amorphous SiO2 with a surface Si-CH3 density of 4.1 nm⁻², C atom (bonded to 3 H and C; one of 4 alike) of intact adsorbed Hf(OEt)4, areal coverage of 0.34 per square nanometer; r2SCAN+rVV10 (remark: one small patch, and a learned potential made the glass); length of the C–H bond 1.09 angstrom; bond length d(C-C) 1.52 angstrom; height relative to the topmost heavy atom of the surface before adsorption 0.5 angstrom